DFT results

According to r2SCAN ΔSCF on HSE06 geometries, an N atom (bonded to 3 Si at 1.72 to 1.91 Å; 1.9 Å from the defect's centre; 5.0 Å into the amorphous Si3N4 from the other interface) at a Si dangling bond (backed by three N) (charge -1; 6.9 Å into the amorphous Si3N4 from the interface) in a stack of layer of SiO2 on top of Si3N4 (remark: atoms' shifts narrowly missed their lab check; one small model of the interface) has a core-level N 1s binding-energy shift (relative to the mean line inside the amorphous Si3N4 without the defect) of -1.18 eV.
According to r2SCAN+rVV10, a Ga atom (in C4H11GaN2; bonded to 2 N, and to 2 O of the surface) of the adsorbed product of the step O-Ga(NMe2)2* + H → O-Ga(NMe2)(NMeCH2)* + H2 (earlier: Ga(NMe2)3 monomer binds at O-H and loses NMe2 as HNMe2) on α-cristobalite SiO2 (101) with silanol number αOH = 4.9 nm⁻² (single silanols) (coverage 0.61 per nm²) (remark: the product may have lower forms) has a bond length Ga-N of 1.87 Å, a shortest bond length Ga-O (to the surface) of 1.80 Å, a longest bond length Ga-O (to the surface) of 2.08 Å and a height above the adsorbate-free surface's top heavy atom of 0.9 Å.
According to HSE, O vacancy near the amorphous La2O3/amorphous SiO2 interface (0.5 Å into the amorphous La2O3 from interface 1, at a site bonded to 2 La + 1 Si) (remark: one site in one model) has a net spin moment (charge state 0) of 0.00 μB and a shortest distance across the vacancy, Si-La (charge state 0) of 3.33 Å.
According to HSE, a hydrogen interstitial defect neighboring calcium substituting for hafnium (H(i)–Ca(Hf)) in monoclinic HfO2 (in its lowest form at each charge) (remark: the pair may not be bound; not checked against measurements) has a lowest principal value of the elastic dipole (positive if it expands the crystal) (charge -3, Fermi level at the valence band top) of 8.2 eV, a middle principal value of the elastic dipole (positive if it expands the crystal) (charge -3, Fermi level at the valence band top) of 13.3 eV and a highest principal value of the elastic dipole (positive if it expands the crystal) (charge -3, Fermi level at the valence band top) of 24.4 eV.
According to HSE, Zr on C's site in C in Fd-3m (in its lowest form at each charge) has a relaxation volume (charge +1, Fermi level at the valence band top) of 15.6 Å³, a relaxation volume (charge +1, Fermi level at the conduction band bottom) of 16.4 Å³, a slope of the formation energy with tensile biaxial strain in the (001) plane (charge +1, Fermi level at the valence band top, minimum over orientations) of -827 meV/%, a slope of the formation energy with tensile biaxial strain in the (001) plane (charge +1, Fermi level at the valence band top, maximum over orientations) of -795 meV/%, a slope of the formation energy with tensile strain under uniaxial stress along [110] (charge +1, Fermi level at the valence band top, minimum over orientations) of -574 meV/% and a slope of the formation energy with tensile strain under uniaxial stress along [110] (charge +1, Fermi level at the valence band top, maximum over orientations) of -245 meV/%.
At the ωB97M-V/SMD//B3LYP-D4 level, the aqueous scission of the gallium–nitrogen bond in Ga(OH)2(H2O)-NHGa(OH)2(H2O) (a molecular model for GaN) by HF in the presence of H3O⁺ (3 further explicit waters, etchant at 1 mol/L, its parts already together, a path on which the metal first binds the new group) (remark: this method missed its lab check; no saddle was found, so a constrained structure stands in for it; includes the metal's uptake of water; the metal may hold too few waters; forms with a further bridge, which can be much lower, were left out) shows an electronic energy of the second transition state relative to the separated reactants (Ga-N breaks) of -76.9 kJ/mol.
According to r²SCAN, interstitial Fe in a-SiCN:H with 39 at.% H (charge +1, mean over cells' lowest sites) (remark: this method missed its lab check; the glass is a bond-switching model) has a distance from Fe to its nearest atom of 1.86 Å.
At the HSE06 ΔSCF level, an O atom (bonded to 1 O at 1.45 Å, 1 Ga at 1.97 Å and 1 In at 2.23 Å; 3.3 Å from the defect's centre; 3.2 Å into the amorphous InGa3Zn2O8 from the interface) at a Ga vacancy with added H (charge 0; 1.5 Å into the amorphous InGa3Zn2O8 from the interface) in a stack of non-crystalline Al2O3 layer over a non-crystalline InGa3Zn2O8 underlayer (remark: atoms' shifts narrowly missed their lab check; one small model of the interface; includes a wider rearrangement of the stack; atoms move off their sites) shows a core-level O 1s binding-energy shift (relative to the same atom without the defect) of 2.27 eV.
According to HSE06 (partly with r2SCAN force constants) + T-matrix and Boltzmann transport, indium substituting for zinc (In(Zn)) in cubic ZnSe (charge +1, no free-carrier scattering, 1e20 defects/cm³) (remark: the same calculation in r2SCAN missed its lab check on dopants that give free carriers; the defect's scattering is probably a little low) has a mean phonon-defect scattering rate from the force-constant change alone (0.5 THz) of 0.0070 ns⁻¹, a mean phonon-defect scattering rate from the force-constant change alone (1 THz) of 0.16 ns⁻¹, a mean phonon-defect scattering rate from the force-constant change alone (1.5 THz) of 1.3 ns⁻¹, a mean phonon-defect scattering rate from the force-constant change alone (2 THz) of 14 ns⁻¹ and a mean phonon-defect scattering rate from the force-constant change alone (3 THz) of 7.9 ns⁻¹.
At the r²SCAN level, a Ga atom (bonded to 4 O; 2.57 Å from the defect) at interstitial H (charge -1; as a hydroxyl; nearest metals In at 2.6 Å, Ga at 2.6 Å, In at 2.6 Å, In at 2.6 Å and Ga at 2.9 Å) in amorphous mixed oxide of indium, gallium and zinc in the atomic proportions 3:2:1 (remark: such values missed their lab check; a learned potential made the glass; it may ionize in a larger cell; metals trap two of the electrons, and in HSE06 such forms are almost never as stable as charge +1) shows a quadrupole coupling C_Q of ⁷¹Ga of 5.8 MHz and a field-gradient asymmetry η of 0.43.
According to ωB97X-D3(BJ), the reactant complex of the gas-phase abstraction Rh(EtCp)(cod) + H → Rh(cyclo[C(CHCH3)CHCHCHCH])(cod) + H2 (doublet; cod: 1,5-cyclooctadiene) has an entropy at 298 K and 1 bar relative to the separated reactants of -83.4 J/(mol K), a Rh-H distance (additional bond between the two reactants) of 1.56 Å, a Rh-H Mayer bond order (additional bond between the two reactants) of 0.84, a total Hirshfeld charge on the first reactant's atoms of 0.09 e and a net spin population on the first reactant's atoms of 1.00.
At the r2SCAN ΔSCF on r2SCAN+rVV10 geometries level, a surface Si atom (bonded to 3 Si, and to Si of the adsorbate; 1.5 Å below the adsorbate-free surface's top heavy atom) beside reacted SiCl2 (turned into Cl2HOSi (with OH from the slab, on Si)) on OH- and H-passivated Si(100)-2×1 (one of each per dimer, OH lining one side of the row and H the other) (coverage 0.85 per nm²) (remark: its lab check passed, but had no case like this; the surface is metastable, as it has a lower form; other products may be lower) shows a core-level Si 2p3/2 binding energy (from the vacuum level of the adsorbate-free surface, calibrated to one measured line) of 103.73 eV, a core-level Si 2p3/2 binding-energy shift (relative to the substrate's own line) of 0.16 eV, an initial-state part of the Si 2p3/2 shift (relative to the substrate's own line) of 0.04 eV and a final-state (screening) part of the Si 2p3/2 shift (relative to the substrate's own line) of 0.12 eV.